{"formula": "Zr4CdAg intermetallic", "sg": "P4/mmm", "xc": "PBEsol", "formation energy from the elements [eV per atom]": -0.13}
{"formula": "BiAgSF2", "sg": "Cmcm", "xc": "r2SCAN", "volume per atom [Å^3/atom]": 19.7}
{"formula": "KNa2Au3C6 (potassium sodium gold carbide)", "sg": "C2/m", "xc": "HSE06", "remark": "doubtful: it includes the strain energy of another functional's geometry", "enthalpy of mixing ΔH_mix from the P4/mmm end members NaAuC2 and KAuC2 [meV per atom]": 15.42}
{"formula": "silver metaborate (AgBO2)", "sg": "I-42d", "xc": "r2SCAN+rVV10", "volume per atom [Å^3/atom]": 9.2}
{"formula": "PbGeSe2", "sg": "P4/nmm", "xc": "r2SCAN+rVV10", "calculated energy gap [eV]": 0.42}
{"formula": "ordered ZnS0.4Te0.6", "sg": "R3m", "xc": "r2SCAN", "formation energy from the elements [eV per atom]": -0.66}
{"formula": "ZrRh2 intermetallic", "sg": "P63/mmc", "xc": "N12", "volume per atom [Å^3/atom]": 15.9}
{"formula": "ZrTaSi (zirconium tantalum silicide)", "sg": "I4/mmm", "case": "+3% shear strain between [001] and [100]", "xc": "PET-MAD-S 1.6 (machine-learned potential)", "lowest zone-center optical phonon frequency (negative if imaginary) [cm-1]": 132.9}
{"formula": "Li2Ni3Si", "sg": "R-3m", "xc": "PET-OMat-S (machine-learned potential)", "formation energy from the elements [eV per atom]": -0.32}
{"formula": "AuCuSn intermetallic", "sg": "I4/mmm", "xc": "PBEsol", "remark": "without LO-TO splitting", "highest-frequency Γ mode without LO–TO splitting [cm-1]": 181}
{"formula": "Nb2N", "sg": "R-3m", "xc": "SOGGA", "ρλ figure of merit for basal-plane transport [10⁻¹⁶ Ω m²]": 8.986, "out-of-plane (c-axis) ρλ product [10⁻¹⁶ Ω m²]": 7.994}
{"formula": "B2AsP", "sg": "P-4m2", "xc": "mBEEF", "calculated energy gap [eV]": 1.48}
{"formula": "CaMgRh2N2 (calcium magnesium rhodium nitride)", "sg": "P4/mmm", "xc": "HSE06", "volume per atom [Å^3/atom]": 14.6}
{"formula": "Zn3Be3S5Se", "sg": "P3m1", "xc": "PET-OMAD-S (machine-learned potential)", "volume per atom [Å^3/atom]": 17.2}
{"formula": "BaAgAuSe2 (barium silver gold selenide)", "sg": "Cmme", "xc": "PET-OMAD-S (machine-learned potential)", "lowest zone-center optical phonon frequency (negative if imaginary) [cm-1]": 11.29}
{"formula": "Ag2GeCdCl6", "sg": "R3", "xc": "PBEsol", "remark": "without LO-TO splitting", "highest-frequency Γ mode without LO–TO splitting [cm-1]": 249}